Calculated properties

| compound | space group | system | functional | remark | result |
|---|---|---|---|---|---|
| Sn$_{2}$Zn$_{2}$Ba$_{3}$ | C2/m, #12 | aluminum-for-zinc substitution, 1/8 substitution | GGA-PBEsol | - | density of states within about 0.4 eV of the Fermi energy 0.693 states/eV per atom |
| Pd3Cu13 | Amm2 | neutral B interstitial, 32-atom cell | r²SCAN | - | maximum host-atom displacement 0.158 angstrom |
| CoIrRu$_{2}$ | P-6m2, #187 | - | GGA-PBEsol | without LO-TO splitting | highest optical phonon frequency at Γ 286 cm⁻¹ |
| Ca3Ag2Ge4 | C2/m | Sb substituting for Ge (3-fold site), 1 in 12 | PET-OMat-S (machine-learned potential) | - | substitution energy -0.09 eV |
| Ti2WAgAl8 | No. 99 | cadmium dopant on an aluminum site (next to 8 Al and 4 W), 1-in-16 replacement | DFT-LDA | doubtful: it includes the strain energy of another functional's geometry | substitution energy 0.68 eV |
| ordered GaSe$_{0.75}$S$_{0.25}$ | C2/m, #12 | isolated sheet, 1L nanosheet | r²SCAN-L | doubtful | EA 3.55 eV |
| Al$_{2}$B$_{5}$N$_{7}$ | C2, #5 | lead-for-aluminum substitution, 1/6 substitution | r²SCAN+rVV10 | - | total spin moment m$_{s}$ of the cell 1 μB; maximum site-projected spin moment 0.171 μB |
| Al$_{3}$CuAg(10-10) slab | P-3m1, #164 | 11.0 Å thick | r²SCAN | - | specific surface energy 1.27 J m-2 |
| Hf$_{7}$C$_{3}$ | R-3m, #166 | tantalum-for-hafnium substitution (site 4 of 4), 1/28 substitution | r²SCAN | - | density of states within about 0.4 eV of the Fermi energy 0.549 states/eV per atom |
| ZrTiPd2 | P4/mmm | - | DFT-LDA | - | density of states within about 0.4 eV of the Fermi energy 1.098 states/eV per atom |
| Sc2FeRh5B2 | P4/mbm | - | GGA-PBEsol | - | density of states within about 0.4 eV of the Fermi energy 0.474 states/eV per atom; spin polarization near the Fermi level -18.47 %; maximum site-projected spin moment 3.192 μB |
| RuWO$_{4}$ | Cmmm, #65 | - | GGA-PBEsol | - | formation energy -1.59 eV per atom |